First-principles data

crystal  case  functional  remark  result
gaseous Zn(dmp)2  name: bis(3-dimethylaminopropyl)zinc  ωB97M-V//ωB97X-D3(BJ)  not checked against measurements  vertical ionization energy 7.53 eV; adiabatic ionization energy 6.56 eV
gaseous PH2(NiPr2)  name: (diisopropylamino)phosphine  ωB97M-V//ωB97X-D3(BJ)  not checked against measurements  vertical ionization energy 8.13 eV
gaseous AsCl2(OiPr)  name: dichloro(isopropoxy)arsine  ωB97M-V//ωB97X-D3(BJ)  not checked against measurements  vertical ionization energy 10.52 eV; adiabatic electron affinity 1.34 eV; anion vertical detachment energy 3.49 eV
gaseous Cr(CO)4(SMe2)  name: tetracarbonyl(dimethyl sulfide)chromium  PBE0-D3(BJ)//ωB97X-D3(BJ)  not checked against measurements; the double hybrid and the other functionals disagree  vertical ionization energy 7.27 eV
gaseous Ti(CH2Ph)Cl3  name: (benzyl)trichlorotitanium  ωB97M-V//ωB97X-D3(BJ)  not checked against measurements  vertical ionization energy 8.57 eV; adiabatic ionization energy 8.20 eV; vertical electron affinity 2.06 eV; adiabatic electron affinity 2.60 eV; anion vertical detachment energy 2.96 eV
gaseous SbH(iPr)2  name: hydridodiisopropylantimony  ωB97M-V//ωB97X-D3(BJ)  not checked against measurements  vertical ionization energy 8.23 eV; adiabatic ionization energy 7.77 eV
gaseous Sc(NHMe)3  name: tris(methylamido)scandium  PBE0-D3(BJ)//ωB97X-D3(BJ)  not checked against measurements  vertical ionization energy 7.57 eV; adiabatic ionization energy 7.41 eV
gaseous LaCl2(OSiMe3)  name: dichloro(trimethylsiloxo)lanthanum  B2GP-PLYP-D3(BJ)//ωB97X-D3(BJ)  not checked against measurements  vertical ionization energy 10.09 eV; adiabatic ionization energy 8.91 eV; vertical electron affinity 1.06 eV; adiabatic electron affinity 1.18 eV; anion vertical detachment energy 1.33 eV
gaseous TePhCl  name: chloro(phenyl)tellurium  r2SCAN-D4//ωB97X-D3(BJ)  not checked against measurements  vertical ionization energy 7.97 eV; adiabatic ionization energy 7.69 eV; vertical electron affinity 0.88 eV; adiabatic electron affinity 1.85 eV; anion vertical detachment energy 2.67 eV
gaseous TaCl3(OMe)  name: trichloro(methoxo)tantalum  CCSD(T)//ωB97X-D3(BJ)  not checked against measurements  vertical ionization energy 7.16 eV; adiabatic ionization energy 6.38 eV; vertical electron affinity 0.75 eV; adiabatic electron affinity 1.71 eV; anion vertical detachment energy 2.43 eV
gaseous S(OH)(OtBu)  name: (tert-butoxo)(hydroxo)sulfur  PBE0-D3(BJ)//ωB97X-D3(BJ)  not checked against measurements  vertical ionization energy 8.45 eV; adiabatic ionization energy 7.82 eV; adiabatic electron affinity (the anion is rearranged) 1.30 eV; anion vertical detachment energy (the anion is rearranged) 2.14 eV
gaseous Co(acac)(C2H4)  name: (acetylacetonato)(ethylene)cobalt  r2SCAN-D4//ωB97X-D3(BJ)  not checked against measurements  vertical ionization energy 7.18 eV; adiabatic ionization energy 6.66 eV; adiabatic electron affinity 0.37 eV; anion vertical detachment energy 0.55 eV
gaseous CF3CHFCF3  name: 1,1,1,2,3,3,3-heptafluoropropane  CCSD(T)//ωB97X-D3(BJ)  -  vertical ionization energy 13.91 eV; adiabatic ionization energy 12.53 eV
gaseous WCl5(py)  name: pentachloro(pyridine)tungsten  r2SCAN-D4//ωB97X-D3(BJ)  not checked against measurements  vertical ionization energy 7.64 eV; adiabatic ionization energy 7.54 eV; vertical electron affinity 2.63 eV; adiabatic electron affinity 2.98 eV; anion vertical detachment energy 3.11 eV
gaseous Hf(OMe)4(thf)  name: tetramethoxo(tetrahydrofuran)hafnium  r2SCAN-D4//ωB97X-D3(BJ)  not checked against measurements  vertical ionization energy 8.14 eV; adiabatic ionization energy 7.70 eV
gaseous PtCpMe3  name: (cyclopentadienyl)trimethylplatinum  r2SCAN-D4//ωB97X-D3(BJ)  not checked against measurements  vertical ionization energy 7.73 eV; adiabatic ionization energy 7.45 eV; adiabatic electron affinity (the anion is rearranged) 0.42 eV; anion vertical detachment energy (the anion is rearranged) 2.52 eV
gaseous GaCl2(NMe3)  name: dichloro(trimethylamine)gallium  CCSD(T)//ωB97X-D3(BJ)  not checked against measurements  vertical ionization energy 7.57 eV; adiabatic ionization energy 6.27 eV; vertical electron affinity 1.25 eV; adiabatic electron affinity 2.18 eV; anion vertical detachment energy 3.26 eV
gaseous SbH2(OSiMe3)  name: dihydrido(trimethylsiloxo)antimony  CCSD(T)//ωB97X-D3(BJ)  not checked against measurements  vertical ionization energy 9.54 eV; adiabatic ionization energy (the cation is in loosely held pieces) 8.34 eV; adiabatic electron affinity 0.30 eV; anion vertical detachment energy 2.02 eV
gaseous Co(CO)2(NO)(NMe3)  name: dicarbonyl(nitrosyl)(trimethylamine)cobalt  ωB97M-V//ωB97X-D3(BJ)  not checked against measurements; spin-contaminated  vertical ionization energy 7.12 eV; adiabatic ionization energy 6.53 eV; adiabatic electron affinity (the anion is in loosely held pieces) 0.50 eV; anion vertical detachment energy (the anion is in loosely held pieces) 1.57 eV
gaseous MgCp(NHtBu)  name: (tert-butylamido)(cyclopentadienyl)magnesium  PBE0-D3(BJ)//ωB97X-D3(BJ)  not checked against measurements  vertical ionization energy 7.22 eV; adiabatic ionization energy 7.00 eV
gaseous Se(NHMe)(NEtMe)  name: (ethylmethylamido)(methylamido)selenium  ωB97M-V//ωB97X-D3(BJ)  not checked against measurements  vertical ionization energy 8.22 eV
gaseous HfF4(OH2)  name: aquatetrafluorohafnium  CCSD(T)//ωB97X-D3(BJ)  not checked against measurements  vertical ionization energy 14.27 eV; vertical electron affinity 0.16 eV; adiabatic electron affinity (the anion is in loosely held pieces) 0.13 eV; anion vertical detachment energy (the anion is in loosely held pieces) 2.58 eV
gaseous AsMe2(NiPr2)  name: (diisopropylamino)dimethylarsine  r2SCAN-D4//ωB97X-D3(BJ)  not checked against measurements  vertical ionization energy 7.19 eV
gaseous YCl2(NHtBu)  name: (tert-butylamido)dichloroyttrium  r2SCAN-D4//ωB97X-D3(BJ)  not checked against measurements  vertical ionization energy 8.57 eV; adiabatic ionization energy (the cation is rearranged) 7.82 eV; vertical electron affinity 0.98 eV; adiabatic electron affinity 1.07 eV; anion vertical detachment energy 1.39 eV